Computed values

Q: What does a collision-limit estimate on ωB97M-V//PBE0-D3(BJ) with Lindemann falloff give for the gas-phase reaction Al(N(CH3)2)2(iPr-amd) → Al(CH3CH(CH3)NC(CH3)NCHCH3)(N(CH3)2)2 + CH3 (iPr-amd: N,N'-diisopropylacetamidinate) (remark: not checked against measurements)?
A: The lg(k_upper / s⁻¹) at 300 °C, 100 Pa of N2 is -10.1.

Task: estimate the PBE0-D3(BJ)//ωB97X-D3(BJ) result for the gas-phase dissociative ionization e⁻ + Si(OMe)(OEt) → Si(OEt) + OCH3⁺ (rearranged) + 2 e⁻ (remark: not checked against measurements).
Answer: 0 K thermochemical limit for the reaction 11.87 eV

Q: What does HSE06 on r²SCAN geometries give for an O atom (bonded to 2 Ga and 1 Zn; 2.74 Å from the defect) at an O vacancy (charge 0; the missing O was bonded to 2 In and 2 Zn; nearest metals In at 2.1 Å, In at 2.1 Å, Zn at 2.5 Å, Zn at 2.6 Å and Ga at 3.7 Å) in low-density a-InGaZnO4 model with ρ = 5.24 g·cm⁻³ (remark: such values missed their lab check; a learned potential made the glass; includes a lasting rearrangement of the glass; the sign means little, as η is near 1)?
A: The NQCC C_Q for ¹⁷O is -4.06 MHz.

Q: What does one-shot HSE06 on r²SCAN+rVV10 orbitals and geometries give for an isolated slab with 5 metal-atom layers built from bulk antipolar Pbca HfO2 in the (211) orientation (indexing cell: 10.0 × 5.2 × 5.0 Å, in-plane lattice: relaxed, reference area: as cut, surfaces: bare) (remark: not checked against measurements; the k-mesh can miss a band edge)?
A: The electron affinity from the bulk CBM, averaged over both surfaces is 2.26 eV.